formula  case  method  remark  IR intensity per cell with the field normal to the surface [km/mol]
α-cristobalite SiO2(101) with a single-silanol density of 4.9 nm⁻²  band of the antisymmetric deformation of CH3 bonded to O (6 modes per cell) at the reacting site before the step O-Hf(OMe)3* → O-HfH(OMe)2* + H2C=O (earlier: Hf(OMe)4 monomer binds at O-H and loses OMe as MeOH), computational cell 1.6 nm² in area  GGA-PBEsol  not checked against measurements  6.4